First-principles data

rev-vdW-DF2 gives NH on clean TiN(100) (adsorbed without dissociation, 0.86/nm²) (remark: the program warned about an electronic state; a bond of the surface opens) a shortest bond from adsorbate N to surface Ti of 1.72 Å.
r²SCAN+rVV10 gives SiH3(NMe2) adsorbed on bare anatase TiO2(101) (adsorbed without dissociation, 0.86/nm²) a shortest bond from adsorbate N to surface Ti of 2.36 Å, a largest change in Si-N bond length on adsorption of 0.071 Å, a largest change in C-N bond length on adsorption of 0.035 Å and a largest change in Si-H bond length on adsorption of -0.012 Å.
rev-vdW-DF2 gives W(NtBu)2(NMe2)2 adsorbed on bare C54-TiSi2(001) (adsorbed without dissociation, 0.64/nm²) (remark: partly dissociated, with a bond stretched by over 18%; the thin slab distorts; the surface is metastable, as it has a lower form; a bond of the surface opens) a shortest bond from adsorbate N to surface Ti of 1.91 Å.